Calculated properties

Within r2SCAN, Ge on Nb's site in NbSi2 in P6222 (remark: not checked against measurements) is found to have a defect formation energy relative to the lowest-energy Ge site at the Nb-rich limit where a native defect becomes spontaneous of 6.85 eV, a defect formation energy relative to the lowest-energy Ge site at the Si-rich limit where a native defect becomes spontaneous of 0.03 eV and a formation energy relative to the most stable Ge site, at the midpoint of the chemical potential range of 3.44 eV.

Ge on Al's site in Al3Sc in Pm-3m was studied in r2SCAN (remark: not checked against measurements), where its defect formation energy relative to the lowest-energy Ge site at the Al-rich limit where a native defect becomes spontaneous equals 0.00 eV, its defect formation energy relative to the lowest-energy Ge site at the Sc-rich limit where a native defect becomes spontaneous equals 0.00 eV and its formation energy relative to the most stable Ge site, at the midpoint of the chemical potential range equals 0.00 eV.

Within PBEsol, a Ge dopant on a Si site in rhodium silicide in Pnma (remark: not checked against measurements) is found to have a defect formation energy relative to the lowest-energy Ge site at the Rh-rich limit where a native defect becomes spontaneous of 0.00 eV, a defect formation energy relative to the lowest-energy Ge site at the Si-rich limit where a native defect becomes spontaneous of 0.21 eV and a formation energy relative to the most stable Ge site, at the midpoint of the chemical potential range of 0.00 eV.

A Ge dopant on a Ni site in nickel monosilicide in Pnma was studied in PBEsol (remark: not checked against measurements), where its defect formation energy relative to the lowest-energy Ge site at the Ni-rich limit where a native defect becomes spontaneous equals 4.28 eV, its defect formation energy relative to the lowest-energy Ge site at the Si-rich limit where a native defect becomes spontaneous equals 0.15 eV and its formation energy relative to the most stable Ge site, at the midpoint of the chemical potential range equals 2.21 eV.

Within PBEsol, a Ge dopant on a Co site in cobalt monosilicide in P2_13 (remark: not checked against measurements; may not be converged with the cell's size) is found to have a defect formation energy relative to the lowest-energy Ge site at the Co-rich limit where a native defect becomes spontaneous of 5.20 eV, a defect formation energy relative to the lowest-energy Ge site at the Si-rich limit where a native defect becomes spontaneous of 1.12 eV and a formation energy relative to the most stable Ge site, at the midpoint of the chemical potential range of 3.16 eV.

A Ge dopant on a Si site in tantalum disilicide in P6_222 was studied in r2SCAN (remark: not checked against measurements), where its defect formation energy relative to the lowest-energy Ge site at the Ta-rich limit where a native defect becomes spontaneous equals 0.00 eV, its defect formation energy relative to the lowest-energy Ge site at the Si-rich limit where a native defect becomes spontaneous equals 0.00 eV and its formation energy relative to the most stable Ge site, at the midpoint of the chemical potential range equals 0.00 eV.

A Ge dopant on a vanadium site in vanadium disilicide in P6_222 was studied in PBEsol (remark: not checked against measurements), where its defect formation energy relative to the lowest-energy Ge site at the V-rich limit where a native defect becomes spontaneous equals 5.40 eV, its defect formation energy relative to the lowest-energy Ge site at the Si-rich limit where a native defect becomes spontaneous equals 0.09 eV and its formation energy relative to the most stable Ge site, at the midpoint of the chemical potential range equals 2.75 eV.

Within RPBE, Ge on Si's site in MoSi2 in I4/mmm (remark: not checked against measurements) is found to have a defect formation energy relative to the lowest-energy Ge site at the Mo-rich limit where a native defect becomes spontaneous of 0.00 eV, a defect formation energy relative to the lowest-energy Ge site at the Si-rich limit where a native defect becomes spontaneous of 0.00 eV and a formation energy relative to the most stable Ge site, at the midpoint of the chemical potential range of 0.00 eV.

Ge on Zr's site in ZrSi2 in Cmcm was studied in RPBE (remark: not checked against measurements), where its defect formation energy relative to the lowest-energy Ge site at the Zr-rich limit where a native defect becomes spontaneous equals 4.46 eV, its defect formation energy relative to the lowest-energy Ge site at the Si-rich limit where a native defect becomes spontaneous equals 0.03 eV and its formation energy relative to the most stable Ge site, at the midpoint of the chemical potential range equals 2.25 eV.

Within RPBE, Ge on Si's site in NiSi2 in Fm-3m (remark: not checked against measurements; the real crystal may never be dilute in its defects) is found to have a defect formation energy relative to the lowest-energy Ge site at the Ni-rich limit where a native defect becomes spontaneous of 0.00 eV, a defect formation energy relative to the lowest-energy Ge site at the Si-rich limit where a native defect becomes spontaneous of 0.00 eV and a formation energy relative to the most stable Ge site, at the midpoint of the chemical potential range of 0.00 eV.

A Ge dopant on a W site in tungsten disilicide in I4/mmm was studied in r2SCAN (remark: not checked against measurements), where its defect formation energy relative to the lowest-energy Ge site at the W-rich limit where a native defect becomes spontaneous equals 9.05 eV, its defect formation energy relative to the lowest-energy Ge site at the Si-rich limit where a native defect becomes spontaneous equals 0.79 eV and its formation energy relative to the most stable Ge site, at the midpoint of the chemical potential range equals 4.92 eV.

Within r2SCAN, a Ge dopant on a Pt site in platinum silicide in Pnma (remark: not checked against measurements; the crystal distorts easily, so it may depend on the cell) is found to have a defect formation energy relative to the lowest-energy Ge site at the Pt-rich limit where a native defect becomes spontaneous of 2.56 eV, a defect formation energy relative to the lowest-energy Ge site at the Si-rich limit where a native defect becomes spontaneous of 1.45 eV and a formation energy relative to the most stable Ge site, at the midpoint of the chemical potential range of 2.00 eV.